First-principles data

We ran r2SCAN+rVV10 on Li3AgTh2Te6 [No. 12] and found that its computed band gap is 1.20 eV. When C5H4ClNO3S [P21/c] is calculated with HSE06, the computed band gap is 4.28 eV.